First-principles data

With PBEsol, we obtain for a sheet of PbGeS2Se2 a density of states within about 0.2 eV of the Fermi level of 0.251 states/eV per atom.
With PBEsol, we obtain for Nb<sub>4</sub>OP<sub>2</sub> (P-6m2, #187) a density of states within about 0.2 eV of the Fermi level of 0.457 states/eV per atom.
Calculations on Ag<sub>2</sub>AuSn (Pm, #6) with PBE yield a density of states within about 0.2 eV of the Fermi level of 0.286 states/eV per atom.
Calculations on ZrPt2Se6 (P-3m1) (-1% uniaxial strain along [1-100]) with LDA yield a density of states within about 0.2 eV of the Fermi level of 0.158 states/eV per atom.
With PBE, we obtain for CoPdSi<sub>2</sub> (P2<sub>1</sub>, #4) (+1.5% uniaxial strain along [010]) a density of states within about 0.2 eV of the Fermi level of 0.424 states/eV per atom.
Calculations on Ba<sub>2</sub>S<sub>6</sub>TiV (P-3m1, #164) (+2.25% biaxial strain in the (0001) plane, other dimensions held) with PBE (remark: doubtful) yield a density of states within about 0.2 eV of the Fermi level of 0.342 states/eV per atom.
Calculations on BrMn<sub>2</sub>N (P3m1, #156) (on the lattice of Co2NBr) with AM05 yield a density of states within about 0.2 eV of the Fermi level of 0.747 states/eV per atom, a spin polarisation near the Fermi level of 67.80 % and a largest spin moment on one atom of 2.817 μB.
With PBE, we obtain for Ni<sub>4</sub>YZn (Cmmm, #65) a density of states within about 0.2 eV of the Fermi level of 0.663 states/eV per atom.
With LDA, we obtain for Sc3FeC4 (Immm) a density of states within about 0.2 eV of the Fermi level of 0.398 states/eV per atom, a spin polarisation near the Fermi level of -10.37 % and a largest spin moment on one atom of 0.431 μB.
Calculations on a 2D slab of CuO<sub>2</sub>Sn (+1.5% biaxial strain in its plane) with PBEsol (remark: doubtful) yield a density of states within about 0.2 eV of the Fermi level of 0.328 states/eV per atom.
With r²SCAN, we obtain for Al<sub>5</sub>Ti<sub>3</sub> (Pmmm, #47) a density of states within about 0.2 eV of the Fermi level of 0.524 states/eV per atom.
With rev-vdW-DF2, we obtain for TiSiP2I2 (Pm) (at 1 GPa) a density of states within about 0.2 eV of the Fermi level of 0.326 states/eV per atom.